- SOCl2 adsorbed at the bare (-111) face of monoclinic HfO2, coverage 0.76 per nm², reacted: split into SOCl (on Hf and O) and Cl (on Hf), 1 S-Cl bond opened: ωB97M-V//r2SCAN+rVV10 (remark: not checked against measurements; other products may be lower) reactive adsorption energy from the gas (negative if exothermic) -3.37 eV
- a C dangling bond (backed by three C) with added H near the interface of SiO2 on diamond(111), 0.9 Å into the diamond from interface 2: HSE06 hybrid DFT (remark: one site in one model; a lower structure may be missing; not checked against measurements) binding energy (positive if bound) relative to a free H atom (charge 0 before and after) 4.49 eV, binding energy (positive if bound) relative to a free H atom (Fermi level at the VBM of diamond) 4.49 eV, binding energy (positive if bound) relative to a free H atom (Fermi level at mid-gap of diamond) 4.49 eV, binding energy (positive if bound) relative to a free H atom (Fermi level at the CBM of diamond) 2.39 eV
- reaction Rh(CH2CHCHCH2)(Cp)* + O* → Rh(cyclo[CCHCHCHCH])(CH2CHCHCH2)* + OH* on Rh(100): rev-vdW-DF2 (remark: this method puts whole depositions too far uphill; an adsorbate's ring lies on the surface, and has nearly left its metal) reaction energy (each species adsorbed separately) -0.68 eV
- α-cristobalite SiO2(101) with 4.9 single silanols per nm², band of the Hf-O stretch of OH bonded to Hf (mixed with the motion of the slab's own bonds; Hf-O stretch of O bonded to Hf and Si; 2 modes per cell) at the reacting site after the step O-HfI3* + H2O → O-HfI2(OH)* + HI (earlier: HfI4 binds at O-H and loses I as HI), 1.6 nm² cell: DFT (PBEsol) (remark: not checked against measurements; the product may have lower forms; less sure, as it couples to atoms that were held; rough, from few k-points) infrared intensity (per cell, summed over both in-plane directions) 150 km/mol
- SiHBr2(ads) → SiHBr(ads) + Br(ads) on the W(110) surface: r2SCAN+rVV10//rev-vdW-DF2 (remark: not checked against measurements) reaction energy (each species adsorbed separately) -1.30 eV
- outward diffusion of Cl at the Si-terminated tetragonal MoSi2(112) surface, 1.2 Cl atoms/nm², from its most stable site 2.15 to 4.3 Å deep to that up to 2.15 Å deep: RPBE on rescaled rev-vdW-DF2 geometries (remark: not checked against measurements; metastable, as a structure with a displaced host atom lies over 1 eV lower; the saddle leads to a state with a displaced host atom; not the effective barrier, as the route passes a lower minimum that would trap the atom) energy of the saddle point relative to the starting site (without zero-point energy) 0.29 eV
- Ge(100)-(2×1), with one H on each dimer atom, gain peak (mostly the antisymmetric C-H stretch of CH3 bonded to N; the higher in wavenumber of 2 such) in the infrared difference spectrum (after less before, reacting groups only, field normal to the surface, 20 cm-1 line width) of the step Ge-H* + SiMe3(NMe2) → Ge-NMe2* + SiHMe3, 1.3 nm² cell: r2SCAN+rVV10 (remark: the product may have lower forms) harmonic wavenumber 3077 cm-1
- CoAl [Pm-3m], in tension along [100], other stresses relaxed: r2SCAN meta-GGA (remark: run without spin, though a magnetic state lies lower at the highest stress; past the first instability in r2SCAN) distance between the Co-Co neighbours that the load stretches most (at 27.5% tensile strain) 3.595 Å, distance between the Co-Co neighbours that the load stretches most (at 30% tensile strain) 3.666 Å, distance between the Co-Co neighbours that the load stretches most (at 32.5% tensile strain) 3.736 Å, distance between the Co-Co neighbours that the load stretches most (at 35% tensile strain) 3.807 Å, distance between the Co-Co neighbours that the load stretches most (at 37.5% tensile strain) 3.877 Å, distance between the Co-Co neighbours that the load stretches most (at 40% tensile strain) 3.948 Å
- IrCl(ads) → Ir(ads) + Cl(ads) on N-covered Ir(111) (3.9 N atoms/nm²), 1.03 nm² surface supercell: harmonic transition-state theory on rev-vdW-DF2 (remark: this method missed its lab check on clean surfaces' barriers) log10 of the forward rate constant in s⁻¹ (200 °C) -2.0, log10 of the forward rate constant in s⁻¹ (300 °C) 0.5, log10 of the forward rate constant in s⁻¹ (400 °C) 2.3, log10 of the backward rate constant in s⁻¹ (300 °C, per site at unit coverages) 9.8
- hexagonal La2O3 [P-3m1, No. 164], substitutional vanadium on the La site, charge 0, spin 1, about C3v symmetry, nucleus: La with 7 O at 2.34 to 2.73 Å, 3.39 Å from the atom with the most spin, mean of 3 alike: r2SCAN on HSE06 geometries (remark: hardly checked against measurements for such a metal; the isotropic part lacks core polarization) isotropic ¹³⁹La hyperfine coupling a 12.3 MHz, axial ¹³⁹La hyperfine coupling b (A∥ = a + 2b) 0.36 MHz
- β-Si3N4 [P63/m], Os on Si's site, charge +1, spin 1/2, about Cs symmetry, nucleus: Si with 4 N at 1.73 to 1.75 Å, 3.26 Å from the atom with the most spin, mean of 2 alike: r2SCAN on HSE06 geometries (remark: the isotropic part lacks core polarization) isotropic ²⁹Si hyperfine coupling a -25.0 MHz, axial ²⁹Si hyperfine coupling b (A∥ = a + 2b) -2.15 MHz
- Mo(110) with a (2×1) half-layer of O in threefold hollows, band of the bend of NH bonded to two Mo and N (the higher in wavenumber of 2 such; one mode per cell) at the reacting site after the step N2H4 → NHNH2* + H* (N2H4 dissociates at a bond to H), 1.1 nm² supercell: DFT (PBEsol) (remark: not checked against measurements; the product may have lower forms) infrared intensity (per cell, field normal to the surface) 0.0 km/mol
- bare Al(111), Zr atom (bonded to 3 N and 5 C, and to Al of the surface) of intact adsorbed ZrCp(NMe2)3, coverage 0.91 per nm²: PBEsol ΔSCF on r2SCAN+rVV10 geometries (remark: its lab check passed, but had no case like this; partly dissociated, with a bond stretched by over 18%; its calibration, in a metal, may not carry over; less sure for a transition metal in a compound) core-level Zr 3d5/2 binding energy (from the Fermi level, calibrated to one measured line) 180.52 eV
- sapphire (Al2O3), Ta interstitial, most stable configuration of each charge state: r2SCAN meta-GGA (remark: the same atoms are lower as another defect; a doubtful state; not checked against measurements) transition level above valence band (+4/+3) 3.04 eV, pressure coefficient of the transition level's height above the valence band (+4/+3) 3 meV/GPa, pressure coefficient of the transition level's depth below the conduction band (+4/+3) 47 meV/GPa
- a-InGaZnO4 (low density, 4.75 g/cc), Ga atom (bonded to 5 O; to 4 O without the defect; 2.41 Å from the defect) at interstitial H (charge +1; as a hydroxyl; nearest metals Ga at 2.4 Å, Zn at 2.6 Å, In at 2.7 Å, Ga at 3.2 Å and Zn at 3.3 Å): r2SCAN meta-GGA (remark: not checked against measurements; a learned potential made the glass; includes a lasting rearrangement of the glass; without the cell's charged background, about 0.2 eV higher per unit of positive charge; with the core hole its sign may differ) initial-state Ga 1s binding-energy shift (relative to its element's mean in the defect-free film) -0.04 eV, initial-state Ga 1s binding-energy shift (relative to the same atom without the defect) -0.40 eV
- a-InGaO (In:Ga = 2:1), Ga atom (neighbours O at 1.84, 1.89, 1.99, 2.02, 2.11 and 2.24 Å; nearest metal Ga at 2.90 Å; 2.59 Å from the defect) at interstitial H (charge +1; as a hydroxyl; nearest metals Ga at 2.6 Å, In at 2.7 Å, In at 2.8 Å, In at 2.8 Å and Ga at 3.1 Å): r2SCAN meta-GGA (remark: such values missed their lab check; a learned potential made the glass) quadrupole coupling C_Q of ⁷¹Ga 20.1 MHz, field-gradient asymmetry η 0.66